Relaxed structures from a DFT study of the etch step *AlF + *O + HF(g) + HF(g) → *AlF-F + *O-H + HF(g), where F is shared with Al (HF splitting its H-F bond over AlF and O, with a second HF as the proton's relay) on fluorinated α-Al2O3(1-102), with 8.2 terminal F and 8.2 bridging F per nm²

They can include metastable forms, forms that only their symmetry keeps from distorting, and reference structures, such as a clean host or a free molecule. Many lattices were held, and may come from another functional. Learned potentials proposed many of the starting structures, and made any amorphous part.

A slab (60 Al, 42 F, 2 H and 70 O atoms), relaxed in r2SCAN+rVV10 with the first 60 atoms held:
174
Lattice="10.7983 0 0 0.6738 11.2722 0 0 0 30" pbc="T T F"
F 8.85 0.266 6
F 0.411 1.904 6.001
F 4.666 2.52 6.001
F 7.025 4.159 6.001
F 0.482 4.775 6.001
F 2.84 6.413 6.001
F 7.095 7.029 6
F 9.453 8.667 6.001
F 2.911 9.284 6.001
F 5.269 10.922 6.001
F 1.98 0.335 7.452
F 6.678 0.714 7.452
F 8.594 2.59 7.452
F 2.493 2.968 7.452
F 4.409 4.844 7.452
F 9.107 5.222 7.452
F 11.023 7.099 7.452
F 4.922 7.477 7.452
F 6.838 9.353 7.452
F 0.738 9.731 7.452
Al 8.525 0.551 7.565
Al 0.829 1.789 7.566
Al 4.34 2.805 7.566
Al 7.442 4.043 7.565
Al 10.954 5.06 7.566
Al 3.258 6.297 7.566
Al 6.769 7.314 7.565
Al 9.871 8.552 7.565
Al 2.585 9.569 7.565
Al 5.686 10.806 7.566
O 10.213 0.896 8.395
O 4.372 1.134 8.395
O 6.029 3.15 8.395
O 10.986 3.389 8.395
O 1.844 5.405 8.395
O 6.802 5.643 8.395
O 8.458 7.659 8.395
O 2.617 7.898 8.395
O 4.273 9.914 8.395
O 9.231 10.152 8.395
Al 2.865 0.33 9.176
Al 6.187 1.45 9.176
Al 9.479 2.585 9.176
Al 2.002 3.704 9.176
Al 5.295 4.839 9.176
Al 8.616 5.959 9.176
Al 1.11 7.094 9.176
Al 4.431 8.213 9.176
Al 7.724 9.348 9.176
Al 11.045 10.468 9.176
O 8.004 1.367 9.489
O 1.796 1.802 9.488
O 3.819 3.622 9.489
O 8.411 4.057 9.489
O 10.433 5.876 9.489
O 4.226 6.311 9.489
O 6.248 8.13 9.489
O 10.84 8.565 9.489
O 2.063 10.385 9.489
O 6.655 10.82 9.489
O 10.087 2.148 10.849
O 1.306 3.978 10.838
O 1.723 6.675 10.843
O 10.344 10.746 10.85
O 5.498 1.725 10.854
O 5.921 4.41 10.856
O 7.928 6.237 10.854
O 3.742 8.487 10.858
O 8.327 8.921 10.855
O 4.154 11.165 10.853
Al 8.586 0.945 11.194
Al 1.101 2.05 11.193
Al 4.41 3.183 11.19
Al 7.74 4.31 11.204
Al 11.028 5.435 11.182
Al 3.535 6.551 11.185
Al 6.837 7.68 11.192
Al 10.144 8.816 11.183
Al 2.656 9.946 11.193
Al 5.966 11.076 11.193
O 7.092 0.1 11.93
O 1.235 0.339 11.911
O 2.917 2.327 11.853
O 7.848 2.6 11.92
O 9.538 4.592 11.883
O 3.668 4.85 11.885
O 5.346 6.859 11.932
O 10.277 7.12 11.908
O 1.15 9.12 11.925
O 6.091 9.366 11.936
Al 3.028 0.666 12.631
Al 6.356 1.785 12.64
Al 2.171 3.99 12.59
Al 5.498 5.123 12.633
Al 8.812 6.248 12.649
Al 1.248 7.402 12.639
Al 4.593 8.515 12.644
Al 7.873 9.657 12.628
Al 11.207 10.803 12.604
Al 9.666 2.911 12.653
O 1.101 5.482 12.937
O 4.847 0.547 12.979
O 9.442 0.964 12.972
O 0.672 2.78 12.968
O 5.276 3.218 12.997
O 7.306 5.064 13.005
O 3.08 7.307 12.964
O 7.712 7.732 12.99
O 9.685 9.574 12.963
O 3.514 9.986 12.983
O 2.779 3.519 14.197
O 2.361 0.891 14.349
O 8.931 3.129 14.341
O 4.754 5.374 14.289
O 9.449 5.798 14.283
O 0.967 10.382 14.338
O 6.936 1.319 14.384
O 0.552 7.722 14.361
O 5.199 8.102 14.37
O 7.213 9.937 14.371
Al 5.441 0.155 14.641
Al 8.771 1.268 14.635
Al 0.439 5.593 14.632
Al 3.558 6.682 14.576
Al 10.314 9.164 14.591
Al 2.781 10.322 14.621
Al 4.472 3.517 14.676
Al 7.033 7.863 14.657
Al 1.358 2.519 14.75
Al 7.981 4.756 14.767
O 10.555 1.553 15.448
O 0.443 4.001 15.387
O 2.053 6.153 15.381
O 8.818 8.335 15.434
O 2.95 8.662 15.427
O 9.582 10.813 15.44
O 4.758 1.787 15.465
O 6.471 3.846 15.473
O 7.041 6.289 15.495
O 4.663 10.593 15.466
Al 4.687 8.881 16.008
Al 9.895 3.163 16.146
Al 1.528 7.703 16.091
Al 8.108 9.972 16.059
Al 6.454 2.201 16.211
Al 5.681 5.346 16.218
F 4.353 6.775 16.239
Al 11.297 11.19 16.216
Al 3.308 0.941 16.256
F 8.289 1.948 16.411
F 2.154 2.255 16.409
F 4.272 4.217 16.369
F 8.78 4.501 16.436
F 6.533 8.775 16.392
F 11.267 9.189 16.431
F 2.309 10.988 16.391
F 6.414 0.072 16.498
F 10.685 6.914 16.823
Al 9.076 7.568 17.051
F 8.731 9.253 17.62
F 2.283 7.513 17.702
F 4.513 8.544 17.729
F 10.199 0.108 17.801
F 3.732 0.599 17.814
F 6.154 2.479 17.808
F 10.444 3.062 17.797
F 5.507 5.916 17.93
F 8.284 6.636 18.121
H 0.37 3.938 18.245
F 3.11 5.285 18.388
Al 3.929 6.872 18.366
H 2.034 4.999 18.482
F 0.899 4.792 18.632
F 4.025 7.237 19.956

A slab (60 Al, 41 F, 1 H and 70 O atoms), relaxed in r2SCAN+rVV10 with the first 60 atoms held:
172
Lattice="10.7983 0 0 0.6738 11.2722 0 0 0 30" pbc="T T F"
F 8.85 0.266 6
F 0.411 1.904 6.001
F 4.666 2.52 6.001
F 7.025 4.159 6.001
F 0.482 4.775 6.001
F 2.84 6.413 6.001
F 7.095 7.029 6
F 9.453 8.667 6.001
F 2.911 9.284 6.001
F 5.269 10.922 6.001
F 1.98 0.335 7.452
F 6.678 0.714 7.452
F 8.594 2.59 7.452
F 2.493 2.968 7.452
F 4.409 4.844 7.452
F 9.107 5.222 7.452
F 11.023 7.099 7.452
F 4.922 7.477 7.452
F 6.838 9.353 7.452
F 0.738 9.731 7.452
Al 8.525 0.551 7.565
Al 0.829 1.789 7.566
Al 4.34 2.805 7.566
Al 7.442 4.043 7.565
Al 10.954 5.06 7.566
Al 3.258 6.297 7.566
Al 6.769 7.314 7.565
Al 9.871 8.552 7.565
Al 2.585 9.569 7.565
Al 5.686 10.806 7.566
O 10.213 0.896 8.395
O 4.372 1.134 8.395
O 6.029 3.15 8.395
O 10.986 3.389 8.395
O 1.844 5.405 8.395
O 6.802 5.643 8.395
O 8.458 7.659 8.395
O 2.617 7.898 8.395
O 4.273 9.914 8.395
O 9.231 10.152 8.395
Al 2.865 0.33 9.176
Al 6.187 1.45 9.176
Al 9.479 2.585 9.176
Al 2.002 3.704 9.176
Al 5.295 4.839 9.176
Al 8.616 5.959 9.176
Al 1.11 7.094 9.176
Al 4.431 8.213 9.176
Al 7.724 9.348 9.176
Al 11.045 10.468 9.176
O 8.004 1.367 9.489
O 1.796 1.802 9.488
O 3.819 3.622 9.489
O 8.411 4.057 9.489
O 10.433 5.876 9.489
O 4.226 6.311 9.489
O 6.248 8.13 9.489
O 10.84 8.565 9.489
O 2.063 10.385 9.489
O 6.655 10.82 9.489
O 1.294 3.982 10.85
O 5.913 4.406 10.845
O 1.731 6.672 10.849
O 4.157 11.164 10.847
O 5.491 1.717 10.85
O 10.078 2.157 10.852
O 7.926 6.236 10.856
O 3.742 8.484 10.85
O 8.343 8.917 10.862
O 10.347 10.752 10.865
Al 8.58 0.938 11.203
Al 1.088 2.051 11.195
Al 4.398 3.163 11.183
Al 7.717 4.302 11.179
Al 11.029 5.445 11.192
Al 3.548 6.557 11.185
Al 6.847 7.698 11.195
Al 10.165 8.826 11.203
Al 2.653 9.944 11.192
Al 5.978 11.062 11.195
O 3.654 4.834 11.849
O 7.097 0.09 11.93
O 1.223 0.348 11.913
O 2.898 2.326 11.868
O 7.821 2.607 11.891
O 9.521 4.607 11.893
O 5.356 6.857 11.897
O 10.297 7.11 11.925
O 1.162 9.117 11.904
O 6.113 9.353 11.941
Al 3.038 0.639 12.608
Al 6.35 1.765 12.648
Al 9.604 2.899 12.64
Al 2.168 3.994 12.606
Al 5.434 5.13 12.581
Al 8.802 6.256 12.612
Al 1.325 7.428 12.607
Al 4.614 8.509 12.64
Al 7.91 9.657 12.666
Al 11.192 10.83 12.658
O 4.855 0.521 12.963
O 9.413 1.02 13.012
O 0.619 2.823 12.997
O 5.265 3.209 12.988
O 7.254 5.085 12.987
O 1.17 5.5 12.986
O 3.135 7.3 12.991
O 7.753 7.72 13.01
O 9.722 9.567 12.997
O 3.53 9.971 12.957
O 2.693 3.504 14.236
O 4.728 5.335 14.213
O 9.658 5.724 14.241
O 2.368 0.85 14.301
O 8.787 3.319 14.297
H 9.564 4.721 14.278
O 0.683 7.702 14.342
O 1.016 10.332 14.324
O 6.921 1.353 14.368
O 5.254 8.05 14.355
O 7.251 9.91 14.397
Al 5.439 0.083 14.624
Al 4.431 3.558 14.65
Al 3.843 6.801 14.648
Al 2.829 10.278 14.617
Al 1.313 2.331 14.675
Al 7.503 4.611 14.712
Al 0.649 5.826 14.684
Al 7.089 7.914 14.71
Al 10.354 9.19 14.677
Al 8.83 1.443 14.795
O 10.6 1.559 15.348
O 4.672 1.8 15.416
O 7.471 6.263 15.449
O 3.019 8.625 15.41
O 4.657 10.561 15.429
F 0.457 4.153 15.485
O 2.299 6.135 15.53
O 8.9 8.341 15.503
O 9.629 10.862 15.481
O 6.237 3.791 15.654
Al 1.602 7.802 16.109
Al 3.269 0.894 16.231
Al 6.363 2.019 16.152
Al 4.711 8.865 16.209
Al 8.205 9.969 16.217
Al 10.623 0.037 16.275
F 6.275 0.143 16.407
F 8.092 1.934 16.448
F 2.074 2.226 16.35
F 3.952 4.201 16.419
F 10.823 6.654 16.37
F 4.517 6.872 16.391
F 6.543 8.669 16.388
F 11.289 9.129 16.435
F 2.353 10.993 16.364
Al 8.884 6.708 16.513
F 9.321 4.919 16.882
Al 2.788 5.597 17.333
Al 10.816 4.052 17.356
Al 5.533 4.409 17.385
F 2.244 7.294 17.685
F 3.795 0.833 17.791
F 5.806 2.7 17.76
F 4.342 9.139 17.789
F 8.448 9.939 17.833
F 10.408 0.027 17.894
O 1.45 4.737 17.871
F 6.82 5.264 17.93
F 10.216 2.674 17.969
F 8.8 7.223 18.06
F 4.237 5.279 18.352

A slab (60 Al, 41 F, 1 H and 70 O atoms), relaxed in r2SCAN+rVV10 with the first 60 atoms held:
172
Lattice="10.7983 0 0 0.6738 11.2722 0 0 0 30" pbc="T T F"
F 8.85 0.266 6
F 0.411 1.904 6.001
F 4.666 2.52 6.001
F 7.024 4.159 6.001
F 0.482 4.775 6.001
F 2.84 6.413 6.001
F 7.095 7.029 6
F 9.453 8.667 6.001
F 2.911 9.284 6.001
F 5.269 10.922 6.001
F 1.98 0.335 7.452
F 6.678 0.714 7.452
F 8.594 2.59 7.452
F 2.493 2.968 7.452
F 4.409 4.844 7.452
F 9.107 5.222 7.452
F 11.023 7.099 7.452
F 4.922 7.477 7.452
F 6.838 9.353 7.452
F 0.738 9.731 7.452
Al 8.525 0.551 7.565
Al 0.829 1.789 7.566
Al 4.34 2.805 7.566
Al 7.442 4.043 7.566
Al 10.954 5.06 7.566
Al 3.258 6.297 7.566
Al 6.77 7.314 7.565
Al 9.871 8.552 7.565
Al 2.585 9.569 7.565
Al 5.686 10.806 7.566
O 10.214 0.896 8.395
O 4.372 1.134 8.395
O 6.029 3.15 8.395
O 10.986 3.389 8.395
O 1.844 5.405 8.395
O 6.802 5.643 8.395
O 8.458 7.659 8.395
O 2.617 7.898 8.395
O 4.273 9.914 8.395
O 9.231 10.152 8.395
Al 2.865 0.33 9.176
Al 6.187 1.45 9.176
Al 9.479 2.585 9.176
Al 2.002 3.704 9.176
Al 5.294 4.839 9.176
Al 8.616 5.959 9.176
Al 1.11 7.094 9.176
Al 4.431 8.213 9.176
Al 7.724 9.348 9.176
Al 11.045 10.468 9.176
O 8.004 1.367 9.489
O 1.796 1.802 9.488
O 3.819 3.622 9.489
O 8.41 4.057 9.489
O 10.433 5.876 9.489
O 4.226 6.311 9.488
O 6.248 8.13 9.489
O 10.84 8.565 9.488
O 2.063 10.385 9.489
O 6.655 10.82 9.489
O 10.095 2.154 10.847
O 7.919 6.241 10.849
O 1.742 6.652 10.838
O 5.496 1.729 10.852
O 1.307 3.98 10.852
O 5.901 4.42 10.853
O 3.738 8.481 10.859
O 8.337 8.928 10.854
O 10.348 10.739 10.853
O 4.156 11.168 10.851
Al 8.592 0.932 11.194
Al 1.114 2.046 11.196
Al 4.404 3.189 11.195
Al 7.714 4.308 11.191
Al 11.005 5.414 11.184
Al 3.561 6.557 11.191
Al 6.835 7.701 11.197
Al 10.149 8.82 11.192
Al 2.656 9.949 11.193
Al 5.972 11.07 11.197
O 7.101 0.094 11.919
O 1.23 0.336 11.908
O 2.912 2.338 11.884
O 7.844 2.6 11.903
O 9.519 4.596 11.892
O 3.656 4.865 11.92
O 5.337 6.866 11.934
O 10.28 7.109 11.888
O 1.161 9.094 11.891
O 6.093 9.364 11.927
Al 1.295 7.37 12.524
Al 3.039 0.647 12.63
Al 6.354 1.778 12.63
Al 9.657 2.894 12.621
Al 2.158 4.021 12.637
Al 8.794 6.267 12.62
Al 7.915 9.665 12.639
Al 11.204 10.771 12.627
Al 5.46 5.157 12.658
Al 4.593 8.525 12.654
O 4.857 0.547 12.974
O 9.455 0.966 12.967
O 0.663 2.792 12.979
O 5.265 3.235 12.975
O 7.282 5.052 12.969
O 1.055 5.497 12.973
O 3.07 7.329 13.011
O 7.706 7.734 12.962
O 9.723 9.546 13.003
O 3.517 9.986 12.977
F 0.534 7.702 14.195
O 2.344 0.876 14.328
O 6.945 1.344 14.339
O 8.965 3.142 14.306
O 2.763 3.504 14.267
O 9.402 5.829 14.294
O 1.004 10.308 14.294
O 4.768 5.433 14.357
O 5.205 8.135 14.365
O 7.219 9.919 14.359
Al 5.481 0.147 14.646
Al 8.779 1.273 14.643
Al 4.528 3.51 14.645
Al 7.924 4.615 14.633
Al 7.046 7.998 14.629
Al 2.782 10.284 14.633
Al 1.3 2.375 14.674
Al 0.433 5.69 14.742
Al 3.541 6.864 14.732
Al 10.359 9.223 14.758
O 2.168 5.918 15.314
O 4.744 1.813 15.437
O 6.385 3.836 15.406
O 7.18 6.327 15.41
O 8.831 8.334 15.412
O 4.668 10.614 15.429
O 9.571 10.867 15.427
O 10.57 1.558 15.465
O 0.559 3.996 15.507
O 2.972 8.652 15.512
Al 4.741 8.909 16.059
Al 6.427 2.192 16.24
Al 5.728 5.44 16.17
Al 8.872 6.644 16.247
Al 8.157 9.95 16.202
Al 3.343 0.926 16.256
Al 9.938 3.136 16.336
F 8.762 4.599 16.342
F 10.627 6.433 16.294
F 4.575 6.891 16.348
F 6.368 0.111 16.391
F 8.265 2.028 16.372
F 2.194 2.314 16.378
F 4.041 4.233 16.358
Al 2.2 4.497 16.402
F 6.512 8.782 16.431
F 2.306 11.047 16.375
Al 11.227 11.201 16.405
O 11.222 9.26 16.506
H 10.61 9.111 17.266
Al 2.261 8.696 17.404
F 2.105 7.085 17.671
F 4.075 9.03 17.652
F 8.748 9.75 17.728
F 3.747 0.638 17.812
F 6.078 2.422 17.814
F 6.103 5.34 17.757
F 8.511 6.97 17.805
F 10.081 0.45 17.873
F 10.277 3.155 17.924
F 1.966 4.443 18.004
F 1.764 9.73 18.585

A slab (60 Al, 41 F, 1 H and 70 O atoms), relaxed in r2SCAN+rVV10 with the first 60 atoms held:
172
Lattice="10.7983 0 0 0.6738 11.2722 0 0 0 30" pbc="T T F"
F 8.85 0.266 6
F 0.411 1.904 6.001
F 4.666 2.52 6.001
F 7.025 4.159 6.001
F 0.482 4.775 6.001
F 2.84 6.413 6.001
F 7.095 7.029 6
F 9.453 8.667 6.001
F 2.911 9.284 6.001
F 5.269 10.922 6.001
F 1.98 0.335 7.452
F 6.678 0.714 7.452
F 8.594 2.59 7.452
F 2.493 2.968 7.452
F 4.409 4.844 7.452
F 9.107 5.222 7.452
F 11.023 7.099 7.452
F 4.922 7.477 7.452
F 6.838 9.353 7.452
F 0.738 9.731 7.452
Al 8.525 0.551 7.565
Al 0.829 1.789 7.566
Al 4.34 2.805 7.566
Al 7.442 4.043 7.565
Al 10.954 5.06 7.566
Al 3.258 6.297 7.566
Al 6.769 7.314 7.565
Al 9.871 8.552 7.565
Al 2.585 9.569 7.565
Al 5.686 10.806 7.566
O 10.213 0.896 8.395
O 4.372 1.134 8.395
O 6.029 3.15 8.395
O 10.986 3.389 8.395
O 1.844 5.405 8.395
O 6.802 5.643 8.395
O 8.458 7.659 8.395
O 2.617 7.898 8.395
O 4.273 9.914 8.395
O 9.231 10.152 8.395
Al 2.865 0.33 9.176
Al 6.187 1.45 9.176
Al 9.479 2.585 9.176
Al 2.002 3.704 9.176
Al 5.295 4.839 9.176
Al 8.616 5.959 9.176
Al 1.11 7.094 9.176
Al 4.431 8.213 9.176
Al 7.724 9.348 9.176
Al 11.045 10.468 9.176
O 8.004 1.367 9.489
O 1.796 1.802 9.488
O 3.819 3.622 9.489
O 8.411 4.057 9.489
O 10.433 5.876 9.489
O 4.226 6.311 9.489
O 6.248 8.13 9.489
O 10.84 8.565 9.489
O 2.063 10.385 9.489
O 6.655 10.82 9.489
O 7.921 6.24 10.848
O 1.732 6.659 10.841
O 5.491 1.724 10.855
O 10.094 2.15 10.852
O 1.308 3.979 10.859
O 5.91 4.408 10.853
O 3.752 8.484 10.854
O 8.333 8.933 10.852
O 10.343 10.747 10.851
O 4.15 11.164 10.852
Al 8.593 0.944 11.194
Al 1.109 2.051 11.199
Al 4.388 3.184 11.192
Al 7.728 4.313 11.2
Al 11.022 5.434 11.189
Al 3.547 6.556 11.19
Al 6.847 7.692 11.194
Al 10.149 8.813 11.18
Al 2.658 9.933 11.189
Al 5.963 11.07 11.189
O 10.275 7.103 11.842
O 7.093 0.106 11.937
O 1.226 0.338 11.929
O 2.902 2.321 11.88
O 7.846 2.601 11.923
O 9.533 4.583 11.86
O 3.666 4.85 11.905
O 5.36 6.858 11.933
O 1.155 9.121 11.908
O 6.104 9.372 11.938
Al 3.013 0.635 12.632
Al 6.348 1.783 12.621
Al 9.659 2.923 12.642
Al 2.143 4.033 12.635
Al 5.482 5.137 12.631
Al 8.824 6.26 12.616
Al 1.258 7.38 12.591
Al 7.896 9.664 12.636
Al 11.194 10.783 12.62
Al 4.625 8.509 12.664
O 3.1 7.3 12.942
O 4.836 0.543 12.975
O 9.447 0.974 12.969
O 0.652 2.793 13.007
O 5.253 3.218 12.974
O 7.292 5.049 12.982
O 1.125 5.501 13.027
O 7.75 7.757 12.981
O 9.704 9.577 12.981
O 3.519 9.976 12.976
O 2.744 3.488 14.234
O 9.465 5.774 14.204
O 0.555 7.675 14.2
O 4.679 5.387 14.339
O 2.34 0.836 14.364
O 6.913 1.35 14.378
O 8.958 3.141 14.362
O 5.3 8.117 14.358
O 7.222 9.963 14.404
O 0.954 10.355 14.383
Al 5.416 0.135 14.626
Al 8.762 1.291 14.615
Al 4.455 3.467 14.61
Al 3.472 6.852 14.628
Al 10.378 9.066 14.606
Al 2.762 10.194 14.628
Al 1.335 2.418 14.704
Al 8.045 4.777 14.717
Al 7.135 7.909 14.678
Al 0.398 5.962 14.813
O 3.071 8.562 15.321
O 4.704 1.78 15.432
O 6.353 3.819 15.384
O 7.123 6.287 15.366
O 9.559 10.931 15.437
O 10.551 1.6 15.458
O 0.491 4.115 15.525
O 8.829 8.403 15.487
O 4.675 10.586 15.498
O 2.206 6.183 15.714
Al 5.738 5.433 15.91
Al 4.705 8.86 16.029
Al 6.394 2.18 16.137
Al 8.135 10.044 16.075
Al 3.239 0.88 16.204
Al 11.265 11.188 16.194
Al 9.836 3.161 16.275
H 1.116 4.266 16.258
F 4.623 6.79 16.313
F 2.103 2.233 16.387
F 8.685 4.49 16.411
F 10.512 6.544 16.424
F 10.977 9.087 16.443
F 2.303 10.913 16.39
F 6.393 0.182 16.512
F 8.168 2.02 16.485
F 4.091 4.112 16.471
F 6.453 8.811 16.512
Al 9.667 7.93 17.132
Al 2.665 7.014 17.274
F 3.854 8.445 17.621
F 8.766 9.536 17.625
F 5.771 2.736 17.712
F 5.9 5.236 17.703
F 10.261 0.097 17.797
F 3.741 0.748 17.78
F 10.41 3.08 17.82
F 1.348 7.533 18.141
Al 4.594 4.157 18.192
F 3.416 5.677 18.207
F 8.961 7.122 18.372
F 4.156 3.595 19.647
